Computed values

Calculations on Ge3C in P63mc with DFT-r2SCAN yield a lattice constant a of 3.612 Å and a lattice constant c of 12.15 Å.
With DFT-PBEsol, we obtain for the Si_Al defect in AlBNSb in R3m (1 in 7) a lattice constant a of 3.399 Å, a lattice constant c of 17.25 Å, a mean distance from the doped site to its 3 nearest neighbours of 1.884 Å and a change in volume per atom of -0.181 %.
Calculations on the Zn_Al defect in AlSb in P3m1 (1 in 18) with DFT-PBE yield a lattice constant a of 4.390 Å, a lattice constant c of 7.225 Å, a mean distance from the doped site to its 4 nearest neighbours of 2.660 Å and a change in volume per atom of -0.312 %.
With DFT-PBE, we obtain for the Cr_Mn defect (site 2 of 2) in MnZnSe2 in R3m (25% Cr) a lattice constant a of 4.095 Å, a lattice constant c of 40.50 Å, a mean distance from the doped site to its 4 nearest neighbours of 2.532 Å and a change in volume per atom of -0.853 %.